With DFT-HSE06, we obtain for ScLiGaAl (Pmmm, orthorhombic) a D(E) averaged from about 0.2 eV below to about 0.2 eV above E_F of 0.385 states/eV per atom, a mean carrier speed at the Fermi energy of 6.369 10⁵ m/s, a G_Hill of 50.08 GPa, a modulus of elasticity (Hill average) of 120.6 GPa, a ν (Hill average) of 0.204 and a polycrystalline longitudinal sound velocity of 6.139 km/s.
With DFT-r2SCAN, we obtain for Si₄C₃Ge (P4̄3m, cubic) (+1.5% (001) biaxial strain) (remark: doubtful: the k-mesh, or the interpolation on it, may be too coarse) a D(E) averaged from about 0.2 eV below to about 0.2 eV above E_F of 0.108 states/eV per atom.
Calculations on V4CuGa (Cmmm) with DFT (LDA) yield a D(E) averaged from about 0.2 eV below to about 0.2 eV above E_F of 1.407 states/eV per atom.
With WC, we obtain for ZrTiZn (I4mm, tetragonal) (fixed ZrTiAg cell) a D(E) averaged from about 0.2 eV below to about 0.2 eV above E_F of 1.308 states/eV per atom and a mean carrier speed at the Fermi energy of 2.320 10⁵ m/s.